Relaxed structures from a DFT study of the etch step (*Ge)GeH2F + H(g) → *Ge• + GeH3F(g) (H• breaking the last Ge-Ge back bond) on Ge(111), with one H on each top Ge atom

They can include metastable forms and reference structures, such as a clean host or a free molecule. Learned potentials proposed many of the starting structures, and made any amorphous part.

A slab (FGe55H19), relaxed in r2SCAN+rVV10 with the first 27 atoms held:
75
Lattice="11.9997 0 0 -5.9999 10.3921 0 0 0 25" pbc="T T F"
H 0 0 6
H 4 0 6
H 8 0 6
H -2 3.464 6
H 2 3.464 6
H 6 3.464 6
H -4 6.928 6
H 0 6.928 6
H 4 6.928 6
Ge 0 0 7.541
Ge 4 0 7.541
Ge 8 0 7.541
Ge -2 3.464 7.541
Ge 2 3.464 7.541
Ge 6 3.464 7.541
Ge -4 6.928 7.541
Ge 0 6.928 7.541
Ge 4 6.928 7.541
Ge 0 2.309 8.358
Ge 4 2.309 8.358
Ge 8 2.309 8.358
Ge -2 5.773 8.358
Ge 2 5.773 8.358
Ge 6 5.773 8.358
Ge -4 9.237 8.358
Ge 0 9.237 8.358
Ge 4 9.237 8.358
Ge 0.002 2.31 10.795
Ge 4.001 2.306 10.793
Ge 8.002 2.308 10.794
Ge -1.996 5.771 10.795
Ge 2 5.771 10.795
Ge 6.002 5.77 10.794
Ge -3.996 9.237 10.792
Ge 0 9.237 10.793
Ge 4 9.237 10.794
Ge 2.003 1.152 11.611
Ge 6.004 1.153 11.611
Ge 10.004 1.153 11.612
Ge 0.004 4.617 11.621
Ge 4.002 4.614 11.609
Ge 8.005 4.617 11.612
Ge -1.997 8.08 11.611
Ge 2 8.081 11.609
Ge 6.005 8.081 11.602
Ge 2.008 1.159 14.049
Ge 4.002 4.608 14.049
Ge -1.987 8.079 14.049
Ge 1.997 8.081 14.049
Ge 6.017 8.086 14.041
Ge 6.004 1.151 14.051
Ge 10.005 1.154 14.052
Ge 0.01 4.618 14.064
Ge 8.007 4.614 14.052
Ge 0.009 0.001 14.831
Ge -1.991 3.461 14.839
Ge 6.008 3.46 14.834
Ge -3.987 6.924 14.83
Ge 4.013 6.928 14.812
Ge -1.995 10.387 14.832
Ge 2.007 10.389 14.834
Ge 2.007 3.46 14.852
Ge 0.006 6.924 14.853
H 2.018 3.442 16.389
H 6.009 3.456 16.376
H 10.003 3.455 16.38
H -3.996 6.928 16.372
H -0.002 6.939 16.39
H -5.99 10.38 16.373
H -1.993 10.387 16.373
H 2.007 10.388 16.376
Ge 3.932 6.876 17.229
F 2.437 6.021 17.573
H 5.023 6.048 17.909
H 3.772 8.235 17.914

A slab (FGe55H19), relaxed in r2SCAN+rVV10 with the first 27 atoms held:
75
Lattice="11.9997 0 0 -5.9999 10.3921 0 0 0 25" pbc="T T F"
H 0 0 6
H 4 0 6
H 8 0 6
H -2 3.464 6
H 2 3.464 6
H 6 3.464 6
H -4 6.928 6
H 0 6.928 6
H 4 6.928 6
Ge 0 0 7.541
Ge 4 0 7.541
Ge 8 0 7.541
Ge -2 3.464 7.541
Ge 2 3.464 7.541
Ge 6 3.464 7.541
Ge -4 6.928 7.541
Ge 0 6.928 7.541
Ge 4 6.928 7.541
Ge 0 2.309 8.358
Ge 4 2.309 8.358
Ge 8 2.309 8.358
Ge -2 5.773 8.358
Ge 2 5.773 8.358
Ge 6 5.773 8.358
Ge -4 9.237 8.358
Ge 0 9.237 8.358
Ge 4 9.237 8.358
Ge 0.003 2.311 10.795
Ge 4.002 2.305 10.792
Ge 8.002 2.308 10.794
Ge -1.995 5.771 10.795
Ge 2.001 5.771 10.795
Ge 6.002 5.769 10.795
Ge -3.997 9.237 10.792
Ge 0 9.237 10.792
Ge 4 9.237 10.795
Ge 2.003 1.152 11.61
Ge 6.004 1.152 11.611
Ge 10.005 1.154 11.612
Ge 0.005 4.617 11.622
Ge 4.002 4.613 11.607
Ge 8.005 4.616 11.612
Ge -1.997 8.08 11.609
Ge 2 8.081 11.608
Ge 6.004 8.08 11.605
Ge 2.009 1.158 14.048
Ge 4.003 4.608 14.047
Ge -1.985 8.079 14.046
Ge 1.998 8.081 14.049
Ge 6.021 8.088 14.045
Ge 6.004 1.151 14.051
Ge 10.006 1.154 14.052
Ge 0.011 4.618 14.065
Ge 8.008 4.614 14.052
Ge 0.011 0.003 14.832
Ge -1.99 3.462 14.839
Ge 6.009 3.461 14.834
Ge -3.983 6.924 14.832
Ge 4.014 6.928 14.81
Ge -1.995 10.387 14.831
Ge 2.008 10.39 14.834
Ge 2.008 3.459 14.852
Ge 0.006 6.925 14.851
H 2.021 3.436 16.388
H -1.995 3.456 16.38
H 6.01 3.457 16.376
H -3.987 6.927 16.375
H -0.008 6.944 16.388
H -5.987 10.386 16.375
H -1.992 10.384 16.373
H 2.008 10.39 16.376
Ge 3.902 6.854 17.226
F 2.4 5.99 17.519
H 4.974 6.014 17.926
H 3.717 8.2 17.934

A slab (FGe55H19), relaxed in r2SCAN+rVV10 with the first 27 atoms held:
75
Lattice="11.9997 0 0 -5.9999 10.3921 0 0 0 25" pbc="T T F"
H 0 0 6
H 4 0 6
H 8 0 6
H -2 3.464 6
H 2 3.464 6
H 6 3.464 6
H -4 6.928 6
H 0 6.928 6
H 4 6.928 6
Ge 0 0 7.541
Ge 4 0 7.541
Ge 8 0 7.541
Ge -2 3.464 7.541
Ge 2 3.464 7.541
Ge 6 3.464 7.541
Ge -4 6.928 7.541
Ge 0 6.928 7.541
Ge 4 6.928 7.541
Ge 0 2.309 8.358
Ge 4 2.309 8.358
Ge 8 2.309 8.358
Ge -2 5.773 8.358
Ge 2 5.773 8.358
Ge 6 5.773 8.358
Ge -4 9.237 8.358
Ge 0 9.237 8.358
Ge 4 9.237 8.358
Ge 0.002 2.307 10.794
Ge 4.002 2.304 10.792
Ge 8.003 2.308 10.794
Ge -1.999 5.773 10.794
Ge 2.001 5.771 10.793
Ge 6.003 5.774 10.795
Ge -3.999 9.236 10.795
Ge -0.001 9.237 10.793
Ge 4.004 9.236 10.795
Ge 2.003 1.152 11.613
Ge 6.004 1.152 11.612
Ge 10.004 1.152 11.613
Ge 0.002 4.616 11.611
Ge 4.004 4.614 11.602
Ge 8.003 4.617 11.612
Ge -1.998 8.08 11.615
Ge 2.002 8.082 11.603
Ge 6.004 8.081 11.619
Ge 4.006 4.607 14.039
Ge 1.999 8.082 14.041
Ge 2.001 1.147 14.053
Ge 6.004 1.149 14.052
Ge 10.01 1.15 14.052
Ge 0.003 4.615 14.05
Ge 8.006 4.619 14.051
Ge -2 8.08 14.056
Ge 6.011 8.086 14.064
Ge -1.995 3.459 14.834
Ge 2.006 3.459 14.829
Ge 6.01 3.46 14.832
Ge -3.994 6.922 14.85
Ge 0.005 6.924 14.832
Ge 4 6.92 14.82
Ge -1.995 10.389 14.837
Ge 2.01 10.389 14.834
Ge 0.005 0 14.854
H 0.009 0.012 16.391
H -1.991 3.46 16.376
H 2.015 3.471 16.372
H 6.007 3.46 16.374
H -3.99 6.914 16.389
H 0.018 6.921 16.374
H -1.991 10.39 16.378
H 2.013 10.38 16.376
Ge 4.06 6.937 17.246
F 5.417 7.971 17.66
H 4.387 5.59 17.894
H 2.852 7.589 17.923

A slab (FGe55H19), relaxed in r2SCAN+rVV10 with the first 27 atoms held:
75
Lattice="11.9997 0 0 -5.9999 10.3921 0 0 0 27.5" pbc="T T F"
H 0 0 6
H 4 0 6
H 8 0 6
H -2 3.464 6
H 2 3.464 6
H 6 3.464 6
H -4 6.928 6
H 0 6.928 6
H 4 6.928 6
Ge 0 0 7.541
Ge 4 0 7.541
Ge 8 0 7.541
Ge -2 3.464 7.541
Ge 2 3.464 7.541
Ge 6 3.464 7.541
Ge -4 6.928 7.541
Ge 0 6.928 7.541
Ge 4 6.928 7.541
Ge 0 2.309 8.358
Ge 4 2.309 8.358
Ge 8 2.309 8.358
Ge -2 5.773 8.358
Ge 2 5.773 8.358
Ge 6 5.773 8.358
Ge -4 9.237 8.358
Ge 0 9.237 8.358
Ge 4 9.237 8.358
Ge 0.002 2.31 10.795
Ge 4.001 2.306 10.793
Ge 8.002 2.308 10.795
Ge -1.995 5.771 10.795
Ge 2 5.771 10.795
Ge 6.002 5.77 10.795
Ge -3.996 9.237 10.792
Ge 0 9.237 10.793
Ge 4 9.237 10.795
Ge 2.003 1.153 11.61
Ge 6.004 1.153 11.611
Ge 10.004 1.153 11.612
Ge 0.005 4.617 11.621
Ge 4.002 4.614 11.608
Ge 8.005 4.617 11.612
Ge -1.997 8.08 11.61
Ge 2 8.081 11.608
Ge 6.004 8.081 11.602
Ge 2.009 1.159 14.049
Ge 4.003 4.609 14.048
Ge -1.986 8.079 14.049
Ge 1.998 8.081 14.049
Ge 6.019 8.087 14.041
Ge 6.004 1.151 14.051
Ge 10.005 1.154 14.052
Ge 0.01 4.619 14.065
Ge 8.008 4.614 14.052
Ge 0.01 0.002 14.831
Ge -1.991 3.461 14.839
Ge 6.009 3.46 14.834
Ge -3.986 6.924 14.83
Ge 4.014 6.929 14.811
Ge -1.995 10.387 14.832
Ge 2.008 10.39 14.834
Ge 2.007 3.46 14.852
Ge 0.007 6.925 14.853
H 2.02 3.441 16.389
H 6.01 3.456 16.376
H 10.003 3.455 16.38
H -3.994 6.928 16.373
H -0.004 6.941 16.389
H -5.989 10.381 16.374
H -1.992 10.387 16.373
H 2.008 10.389 16.376
Ge 3.921 6.87 17.227
F 2.419 6.019 17.554
H 5.002 6.033 17.914
H 3.761 8.226 17.919

A slab (FGe55H20, net moment 1 μB), relaxed in r2SCAN+rVV10 with the first 27 atoms held:
76
Lattice="11.9997 0 0 -5.9999 10.3921 0 0 0 27.5" pbc="T T F"
H 0 0 6
H 4 0 6
H 8 0 6
H -2 3.464 6
H 2 3.464 6
H 6 3.464 6
H -4 6.928 6
H 0 6.928 6
H 4 6.928 6
Ge 0 0 7.541
Ge 4 0 7.541
Ge 8 0 7.541
Ge -2 3.464 7.541
Ge 2 3.464 7.541
Ge 6 3.464 7.541
Ge -4 6.928 7.541
Ge 0 6.928 7.541
Ge 4 6.928 7.541
Ge 0 2.309 8.358
Ge 4 2.309 8.358
Ge 8 2.309 8.358
Ge -2 5.773 8.358
Ge 2 5.773 8.358
Ge 6 5.773 8.358
Ge -4 9.237 8.358
Ge 0 9.237 8.358
Ge 4 9.237 8.358
Ge 0.002 2.31 10.796
Ge 4 2.304 10.793
Ge 8.002 2.307 10.795
Ge -1.996 5.77 10.795
Ge 2 5.77 10.795
Ge 6.002 5.769 10.794
Ge -3.997 9.237 10.793
Ge -0.002 9.237 10.792
Ge 3.999 9.237 10.794
Ge 2.001 1.152 11.612
Ge 6.003 1.152 11.612
Ge 10.004 1.153 11.613
Ge 0.004 4.616 11.622
Ge 4.002 4.612 11.608
Ge 8.004 4.616 11.613
Ge -1.998 8.079 11.61
Ge 1.999 8.081 11.606
Ge 6.003 8.08 11.602
Ge 4.001 4.606 14.048
Ge -1.988 8.078 14.048
Ge 1.996 8.079 14.045
Ge 6.019 8.086 14.041
Ge 2.005 1.153 14.051
Ge 6.001 1.151 14.052
Ge 10.005 1.153 14.053
Ge 0.009 4.618 14.066
Ge 8.006 4.613 14.053
Ge -1.992 3.46 14.841
Ge 2.006 3.457 14.85
Ge 6.007 3.46 14.837
Ge -3.987 6.923 14.831
Ge 4.013 6.927 14.804
Ge -5.993 10.391 14.837
Ge -1.997 10.385 14.834
Ge 2.006 10.388 14.83
Ge 0.005 6.924 14.853
H 2.015 3.428 16.386
H 6.009 3.459 16.379
H 10.002 3.455 16.382
H -3.992 6.926 16.374
H -0.009 6.944 16.389
H -1.993 10.383 16.375
H 2.005 10.387 16.372
H 6 10.37 16.381
Ge 3.903 6.876 17.223
F 2.4 6.011 17.516
H 4.977 6.051 17.934
H 3.716 8.236 17.9
H 3.555 6.853 20.012
